DFT results

DFT (r2SCAN) gives the (100) surface of Zr2Fe3Ni (P1) a surface formation energy of 2.4 J/m2. r2SCAN+rVV10 gives the (100) surface of RbLaTi2O6 (Pm-3m) (remark: may be polar) a surface formation energy of 1.2 J/m2. DFT (r2SCAN) gives a (10-10)-oriented surface of trigonal Be4Si3BC3N (P3m1, #156) (remark: may be polar) a surface formation energy of 2.5 J/m2. DFT (r2SCAN) predicts that the (211) surface of Ba2ZnGe2OS6 (P-421m) has a surface formation energy of 0.5 J/m2. DFT (r2SCAN) predicts that a (110)-oriented surface of orthorhombic LaYN2 (Pna21, #33) has a surface formation energy of 1.0 J/m2. r2SCAN+rVV10 gives a (110)-oriented surface of kesterite Ag2CdSnS4 (remark: perhaps lowered by a distortion) a surface formation energy of 0.6 J/m2. DFT (r2SCAN) gives the (331) surface of CsK7 (Fm-3m) a surface formation energy of 0.1 J/m2. DFT (r2SCAN) gives a (105)-oriented surface of ThCr2Si2-type BaZn2P2 a surface formation energy of 0.6 J/m2. r2SCAN+rVV10 predicts that a (110)-oriented surface of tetragonal LiSn2Te3 (P4/mmm, #123) has a surface formation energy of 0.3 J/m2. DFT (r2SCAN) gives a (111)-oriented surface of pyrochlore Gd2Mn2O7 (remark: may be polar) a surface formation energy of 1.3 J/m2. r2SCAN+rVV10 predicts that a (0001)-oriented surface of trigonal Hf6C5As2 (P-3m1, #164) has a surface formation energy of 0.3 J/m2. DFT (r2SCAN) gives a (211)-oriented surface of cubic Pb2TiGeO6 (Fm-3m, #225) a surface formation energy of 0.7 J/m2. DFT (r2SCAN) gives the (001) surface of Al2Si2O7 (P21/c) a surface formation energy of 1.5 J/m2. DFT (r2SCAN) gives a (110)-oriented surface of cubic ScTiFe4 (F-43m, #216) a surface formation energy of 2.4 J/m2. DFT (r2SCAN) predicts that the (110) surface of ThFe4P2 (P42/mnm) has a surface formation energy of 1.6 J/m2. r2SCAN+rVV10 gives a (100)-oriented surface of orthorhombic NaAgSnTe2 (Pnma, #62) a surface formation energy of 0.3 J/m2. DFT (r2SCAN) predicts that a (001)-oriented surface of tetragonal Li3Zn4NbS8 (P-4, #81) has a surface formation energy of 0.5 J/m2. DFT (r2SCAN) predicts that a (301)-oriented surface of cubic Os4TlSb12 (Im-3, #204) has a surface formation energy of 0.9 J/m2. DFT (r2SCAN) gives a (10-1)-oriented surface of monoclinic CuV2O6 (C2/c, #15) a surface formation energy of 0.8 J/m2. r2SCAN+rVV10 predicts that a (201)-oriented surface of monoclinic AgBi2Te4 (C2/m, #12) has a surface formation energy of 0.3 J/m2. DFT (r2SCAN) predicts that a (001)-oriented surface of tetragonal AgCuAl2Se4 (I-42m, #121) (remark: may be polar) has a surface formation energy of 1.1 J/m2. DFT (r2SCAN) predicts that a (010)-oriented surface of orthorhombic Hf3GeSi5 (Cmcm, #63) has a surface formation energy of 1.6 J/m2. DFT (r2SCAN) predicts that a (02-1)-oriented surface of triclinic Ca2Zr3O8 (P-1, #2) has a surface formation energy of 0.9 J/m2. r2SCAN+rVV10 predicts that a (111)-oriented surface of zinc-blende MnTe (remark: may be polar) has a surface formation energy of 0.6 J/m2. DFT (r2SCAN) gives a (001)-oriented surface of orthorhombic Zr4NbMoC2N2 (Pmma, #51) a surface formation energy of 1.3 J/m2. DFT (r2SCAN) gives the (110) surface of CsCuZrS3 (Cmcm) a surface formation energy of 0.5 J/m2. r2SCAN+rVV10 gives a (100)-oriented surface of cubic Mg4ON2 (Fd-3m, #227) a surface formation energy of 1.6 J/m2. r2SCAN+rVV10 gives a (121)-oriented surface of monoclinic Cs8TlPb8Br23 (Cm, #8) a surface formation energy of 0.2 J/m2. DFT (r2SCAN) gives a (100)-oriented surface of tetragonal GaAl2Sb3 (I-4m2, #119) a surface formation energy of 0.6 J/m2. r2SCAN+rVV10 predicts that a (121)-oriented surface of orthorhombic inverse perovskite Ca3SiO (Pnma, #62) has a surface formation energy of 1.0 J/m2. r2SCAN+rVV10 predicts that a (110)-oriented surface of tetragonal ordered LiIn2Ga0.5Al0.5Sb2Te2 (P-42m, #111) (remark: may be polar) has a surface formation energy of 0.6 J/m2. r2SCAN+U predicts that the (10-10) surface of WMoO6 (P3) has a surface formation energy of 0.6 J/m2.